First-principles data

At the r2SCAN meta-GGA level, N at the Σ13 (320)[001] symmetric tilt grain boundary in fcc Cu (interstitial, 1.45 solute atoms per nm²) shows a shortest N-Cu distance of 1.96 Å, a Bader charge of the N solute of -1.22 e and an expansion normal to the boundary, relative to the clean one of 0.05 Å.